Calculations on zb-Al0.67Sc0.33N:Gd with Gd on 2.08% of cation sites (fully relaxed Al31Sc16GdN48 supercell, one special quasi-random structure) with PBEsol (remark: not checked against measurements) yield an E − Ewz of 107.8 meV per formula unit.

With harmonic transition-state theory on RPBE//rev-vdW-DF2, we obtain for the loss of one H atom from adsorbed CH3C(CH)CH3 to the W(110) surface, leaving CH3C(C)CH3* and H* a log10 k_fwd (s⁻¹) at 200 °C of 10.9, a log10 k_fwd (s⁻¹) at 300 °C of 11.4, a log10 k_fwd (s⁻¹) at 400 °C of 11.7 and a log10(k_rev/s⁻¹) at 300 °C, per site at unit coverages of 4.9.